First-principles data

Zr3WN6 (Cmc21), neutral Zr vacancy (site 2 of 2), 40-atom cell, from the pure elements / DFT-HSE06 (remark: doubtful: it includes the strain energy of another functional's geometry) / formation energy: 8.20 eV
LiNbTe2 (P63/mmc), neutral Li-on-Nb antisite, 32-atom cell, from the pure elements / MACE-MPA-0 (machine-learned potential) / formation energy: 0.08 eV
Al3NiCo2 (P4/mmm), neutral vacancy on the aluminum sublattice (V_Al) (next to 4 Co and 4 Ni), 24-atom cell, μi = μi(pure element) / PET-OMat-S (machine-learned potential) / formation energy: 2.64 eV
Ni3RhLa2Si4 (P-4m2), neutral interstitial oxygen atom (O_i), 30-atom cell, μi = μi(pure element) / WC (remark: doubtful: it includes the strain energy of another functional's geometry) / formation energy: -2.94 eV